Computed values

Q: What does ωB97M-V/SMD//B3LYP-D4 give for aqueous-phase Si–Br bond breaking induced by the OH⁻ ion in Si(SiH<sub>3</sub>)<sub>3</sub>–Br (model cluster for halogen-etched silicon) (direct mechanism with no adduct intermediate, 4 additional explicit waters, etchant concentration 1 mol/L) (remark: this method missed its lab check; rough, as its top isn't a saddle)?
A: The ΔG‡ component at 25 °C from the electronic energy in vacuum is -67.4 kJ/mol, the implicit solvation contribution to the free energy barrier at 25 °C is 40.4 kJ/mol, the zero-point correction to the Gibbs free energy barrier at 25 °C is 4.5 kJ/mol, the ΔH‡_thermal (25 °C, excl. ZPE) is 1.5 kJ/mol and the activation entropy term −TΔS‡ at 25 °C is 51.6 kJ/mol.

Task: estimate the r2SCAN result for Li+Si co-substituted AlN in the zinc blende structure (cation site fractions: Li 8.33%, Si 16.7%) (stress-free, Al<sub>36</sub>Si<sub>8</sub>Li<sub>4</sub>N<sub>48</sub> SQS supercell, one configuration) (remark: not checked against measurements).
Answer: ΔE relative to wurtzite 86.5 meV per formula unit

Q: What does ωB97M-V//r2SCAN+rVV10 with a CCSD(T) cluster correction give for the etch step (*O)2SiF2 + HF(g) + NH3(g) → (*O)SiF3 + *OH + NH3(g) (HF breaking the Si-O back bond, with NH3 as the proton's relay) on silanol-terminated alpha-quartz SiO<sub>2</sub> (0001) surface, 9.7 OH nm⁻², all geminal (surface area of 1.44 nm² per cell) (remark: r2SCAN+rVV10 missed its lab check on barriers; a barrierless path may exist; a better way to the gas may need less; a higher saddle may lie on the way; the saddle covers only a later part of the step)?
A: The effective barrier including desorption, defined as the largest rise from any state to a later state is 1.29 eV.

Q: What does ωB97M-V/SMD//B3LYP-D4 give for the aqueous cleavage of the Ti-N bond of Ti(NH2)3-NHTi(NH2)3 (a cluster model of a nitrogen-rich nitride of Ti) by water (hydrolysis pathway, in pure water, 3 extra water molecules treated explicitly) (remark: this method missed its lab check; the metal has fewer neighbors than in many solids, so may react far more easily than its film; the metal may hold too few waters; ωB97M-V's barriers on metals are below measured ones; forms with a further bridge, which can be much lower, were left out)?
A: The ΔG‡ component at 25 °C from the electronic energy in vacuum is 98.2 kJ/mol, the implicit solvation contribution to the free energy barrier at 25 °C is -66.7 kJ/mol, the zero-point correction to the Gibbs free energy barrier at 25 °C is -2.1 kJ/mol, the ΔH‡_thermal (25 °C, excl. ZPE) is -1.3 kJ/mol and the activation entropy term −TΔS‡ at 25 °C is 1.8 kJ/mol.